Calculated properties

ScW (P4/nmm, #129) | DFT (r2SCAN) | volume 20 Å³/atom
Sc4MgSi2 (C2/m) | DFT (r2SCAN) (remark: the magnetic order is undecided) | net moment 0.1 μB/atom
CaMnBeP2 (P4/nmm, #129) | hybrid DFT (HSE06) | calculated band gap 1.0 eV
MoAl5 (P6322), (30-34) surface | DFT (r2SCAN) | surface energy 1.7 J/m2
Ca8As5S (I-4, #82) | r2SCAN+rVV10 | density 3.50 g/cm³ | energy above competing phases 28 meV/atom | cohesive energy 4.09 eV/atom | states at Fermi level 0.47 per eV per atom
Sc3Se5 (C2/m) | r2SCAN+rVV10 | volume 24 Å³/atom
zinc blende CuBr(1 1 0) surface | DFT (r2SCAN) | surface energy 0.1 J/m2
ScMgCCl (P63mc, #186) | DFT (r2SCAN) | bulk modulus 85 GPa